Calculated properties

## LaRhIn2 (Cmcm, #63)
HISS results
density of states N(E) averaged over approximately EF ± 0.2 eV: 0.323 states/eV per atom